First-principles data

Formula & Space group & System & Theory & Remark & Result \\
\hline
orthorhombic ordered Mg0.5Hg0.25Cd0.25S & Amm2 & temperature: 300 & Boltzmann equation in PET-MAD, on a structure that the potential relaxed and DFT didn't & - & relative weight of the Wigner coherence term in κ_lat at 300 K (BTE with an ML interatomic potential) 3.47 %; relative contribution of four-phonon processes to the scattering of heat-carrying modes at 300 K, from the Boltzmann transport equation with a machine-learned potential 14.8 %; mean free path above which phonons carry half of the heat at 300 K (Boltzmann transport, machine-learned potential) 14.9 nm; lattice contribution to the a-axis thermal conductivity at 300 K (MLFF + BTE) 4.88 W m⁻¹ K⁻¹; κ_L along b at 300 K (BTE, MLIP) 4.32 W m⁻¹ K⁻¹; lattice thermal conductivity along the c axis at 300 K (BTE, MLIP) 2.58 W m⁻¹ K⁻¹ \\
monoclinic ordered CdIn3SnAs0.5P4.5 & C2 & - & DFT-HSE06 & - & computed electronic band gap 1.19 eV \\
orthorhombic AlGa12InN14 & Pmm2 & temperature: 300, bands: hse06, carriers: holes, doping: 19 & strained cells' stresses (r2SCAN) & - & AMSET input longitudinal modulus 336 GPa \\
orthorhombic Ga2MgSiN4 & Pmn2_1 & (230) surface & DFT-r2SCAN & - & γ_surf 1.91 J m⁻² \\
rhombohedral RuBO3 & R-3c & - & DFT-r2SCAN & - & bulk modulus 229 GPa \\
tetragonal VLiN2 & I-42d & - & DFT-r2SCAN & - & total magnetic moment per atom 0.00 μB per atom \\
orthorhombic PdZn2O3 & Immm & carriers: electrons & DFT-HSE06 & or more & smallest HSE06 direct gap between the first and second conduction bands near the band edge 3 eV \\
tetragonal InSc4Ge3O4 & P-4m2 & (001) surface & DFT-r2SCAN & - & work function 4.23 eV \\
CuAu2Zn3 & P-3m1 & - & DFT-r2SCAN & - & total magnetic moment per atom 0.00 μB per atom \\
La2BiO2 & I4/mmm & wavelength: 633, thickness: 10 & DFT-PBEsol & - & color coordinate a* -2; yellowness (b*) -17; CIELAB chroma 17; solar absorptance of a flat surface 54 %; daylight transmittance at a film thickness of 10 nm 81 %; hyperbolic window width ΔE 1.49 eV \\
DyLuO2S & P3m1 & - & DFT-r2SCAN & - & atomic volume 15.8 A^3/atom \\
monoclinic Sn3Th10O26 & P2/c & (100) surface & DFT-r2SCAN & - & γ_surf 1.78 J m⁻² \\